Simulation summary

At the r²SCAN level, tetragonal La₃GdO₄Br₄ (P4mm, no. 99) shows a number of electrons in occupied 4f states per Gd atom of 7.1, a Gd 4f-band center vs. VBM (occupied states) of -3.00 eV, a number of electrons in occupied 2p states per O atom of 4.7, an O 2p-band center vs. VBM (occupied states) of -1.59 eV, a number of electrons in occupied 4p states per Br atom of 5.4 and a Br 4p-band center vs. VBM (occupied states) of -1.35 eV.

At the r²SCAN level, hexagonal Mg₆CoTe₂ (P6̄2m, no. 189) shows a number of electrons in occupied 3d states per Co atom of 8.4, a Co 3d-band center vs. VBM (occupied states) of -1.12 eV, a number of electrons in occupied 5s states per Te atom of 1.9, a Te 5s-band center vs. VBM (occupied states) of -12.21 eV, a number of electrons in occupied 5p states per Te atom of 5.3 and a Te 5p-band center vs. VBM (occupied states) of -3.86 eV.

At the r²SCAN level, tetragonal Ni₂Rh₂GeSi (P4mm, no. 99) shows a number of electrons in occupied 3d states per Ni atom of 8.9, a nickel 3d band centre (filled states only, Fermi level at zero) of -2.03 eV, a number of electrons in occupied 4d states per Rh atom of 8.5, a rhodium 4d band centre (filled states only, Fermi level at zero) of -2.44 eV, a number of electrons in occupied 4s states per Ge atom of 1.4 and a germanium 4s band centre (filled states only, Fermi level at zero) of -9.77 eV.

According to r²SCAN, triclinic Tm₄B₃C₄ (P1̄, no. 2) has a number of electrons in occupied 5d states per Tm atom of 1.9, a number of electrons in occupied 2p states per B atom of 2.3, a number of electrons in occupied 2p states per C atom of 3.4 and a carbon 2p band centre (filled states only, Fermi level at zero) of -3.09 eV.

At the r2SCAN+rVV10 level, orthorhombic AuGaBi₃ (Ima2, no. 46) shows a number of electrons in occupied 5d states per Au atom of 9.6, a gold 5d band centre (filled states only, Fermi level at zero) of -5.17 eV, a number of electrons in occupied 4s states per Ga atom of 1.4, a gallium 4s band centre (filled states only, Fermi level at zero) of -6.14 eV, a number of electrons in occupied 4p states per Ga atom of 2.0 and a number of electrons in occupied 6s states per Bi atom of 1.9.

According to r2SCAN+rVV10, triclinic C₆H₉F₆NdO₉ (P1̄, no. 2) has a number of electrons in occupied 5d states per Nd atom of 1.1, a Nd 5d-band center vs. VBM (occupied states) of -3.66 eV, a number of electrons in occupied 1s states per H atom of 0.4, a H 1s-band center vs. VBM (occupied states) of -5.84 eV, a number of electrons in occupied 2p states per C atom of 1.8 and a C 2p-band center vs. VBM (occupied states) of -5.98 eV.

At the r²SCAN level, hexagonal ScNiPb (P6̄2m, no. 189) shows a number of electrons in occupied 3d states per Sc atom of 1.9, a scandium 3d band centre (filled states only, Fermi level at zero) of -2.02 eV, a number of electrons in occupied 3d states per Ni atom of 8.9, a nickel 3d band centre (filled states only, Fermi level at zero) of -1.95 eV, a number of electrons in occupied 6s states per Pb atom of 1.5 and a lead 6s band centre (filled states only, Fermi level at zero) of -9.53 eV.

According to r²SCAN, La4Pd12P (I4mm) has a number of electrons in occupied 3p states per P atom of 3.7 and a phosphorus 3p band centre (filled states only, Fermi level at zero) of -4.87 eV.

At the r2SCAN+rVV10 level, orthorhombic TaNi₂Sb₂ (Pnma, no. 62) shows a number of electrons in occupied 5p states per Sb atom of 3.3 and an antimony 5p band centre (filled states only, Fermi level at zero) of -3.09 eV.

According to r²SCAN, Ca4CmO(BO3)3 (Cm) has a Cm 6d orbital occupancy per atom of 1.2, an ε_6d − E_VBM (Cm, occupied states) of -3.16 eV, a Cm 5f orbital occupancy per atom of 7.1, an ε_5f − E_VBM (Cm, occupied states) of -0.76 eV, a number of electrons in occupied 2p states per B atom of 1.1 and a B 2p-band center vs. VBM (occupied states) of -4.92 eV.

According to r²SCAN, tetragonal Ni₅SnAs (P4/mmm, no. 123) has a number of electrons in occupied 4s states per As atom of 1.6, an arsenic 4s band centre (filled states only, Fermi level at zero) of -13.04 eV, a number of electrons in occupied 4p states per As atom of 3.9 and an arsenic 4p band centre (filled states only, Fermi level at zero) of -5.45 eV.

At the r²SCAN level, trigonal K₃Lu(PO₄)₂ (P3̄, no. 147) shows a number of electrons in occupied 3p states per K atom of 6.0, a K 3p-band center vs. VBM (occupied states) of -11.39 eV, a number of electrons in occupied 5d states per Lu atom of 1.3, a Lu 5d-band center vs. VBM (occupied states) of -3.60 eV, a number of electrons in occupied 4f states per Lu atom of 14 and a Lu 4f-band center vs. VBM (occupied states) of -1.68 eV.